Computed values

With r²SCAN+rVV10, we obtain for the (011) surface of CaSi7N10 [#7] (remark: may be polar) a surface energy of 2.4 J/m2.
Calculations on the (20-1) surface of potassium vanadium oxide KV3O7 [#12] with r2SCAN yield a surface energy of 0.7 J/m2.
Calculations on the (104) surface of Ti4V3 intermetallic [#11] with r2SCAN yield a surface energy of 2.0 J/m2.
Calculations on the (110) surface of β-zinc diphosphide [#14] with r²SCAN+rVV10 yield a surface energy of 0.8 J/m2.
Calculations on the (110) surface of Cs2AgBiBr6 [Fm-3m] with r²SCAN+rVV10 yield a surface energy of 0.3 J/m2.
With r2SCAN, we obtain for the (230) surface of Cu2HgSiS4 [Pmn21] (remark: perhaps lowered by a distortion) a surface energy of 0.3 J/m2.
Calculations on the (11-20) surface of strontium borophosphate [#152] with r2SCAN yield a surface energy of 0.7 J/m2.
With r2SCAN, we obtain for the (210) surface of cubic Laves phase HfMo2 a surface energy of 3.0 J/m2.
Calculations on the (11-20) surface of yttrium cobalt phosphide Y5Co19P12 [#189] with r2SCAN yield a surface energy of 2.0 J/m2.
Calculations on the (103) surface of MgCdZn2Se4 [I-42m] with r2SCAN yield a surface energy of 0.6 J/m2.
Calculations on the (010) surface of lead titanium oxide PbTi2O6 [#60] with r2SCAN yield a surface energy of 1.1 J/m2.
With r²SCAN+rVV10, we obtain for the (001) surface of thallium silver gallium selenide TlAg2GaSe4 [#82] a surface energy of 0.5 J/m2.
Calculations on the (10-14) surface of dolomite calcium magnesium carbonate with r2SCAN yield a surface energy of 0.6 J/m2.
Calculations on the (011) surface of potassium copper zirconium sulfide KCuZrS3 [#63] with r2SCAN yield a surface energy of 0.5 J/m2.
Calculations on the (01-12) surface of BaZnO2 [P3121] with r2SCAN yield a surface energy of 0.8 J/m2.
With r²SCAN+rVV10, we obtain for the (210) surface of ordered Mg0.2Zn0.8Se [#82] a surface energy of 0.6 J/m2.
With r²SCAN+rVV10, we obtain for the (01-12) surface of Bi3GeSe6 [#146] a surface energy of 0.3 J/m2.
Calculations on the (331) surface of NaCl-type mercury polonide with r2SCAN yield a surface energy of 0.2 J/m2.
Calculations on the (001) surface of Na2HfSi2O7 [#2] with r2SCAN yield a surface energy of 1.0 J/m2.
Calculations on the (114) surface of Fe7Ga intermetallic [#139] with r2SCAN yield a surface energy of 2.3 J/m2.
Calculations on the (10-10) surface of Sc3Cu2Ga [P-3m1] with r2SCAN (remark: perhaps lowered by a distortion) yield a surface energy of 1.4 J/m2.
With r²SCAN+rVV10, we obtain for the (13-1) surface of silver tin arsenide AgSn2As3 [#9] a surface energy of 0.7 J/m2.
Calculations on the (001) surface of Nd2Rh3Al9 intermetallic [#63] with PBEsol yield a surface energy of 1.7 J/m2.
Calculations on the (611) surface of Ba2YCu2CoO7 [Ima2] with r2SCAN yield a surface energy of 0.9 J/m2.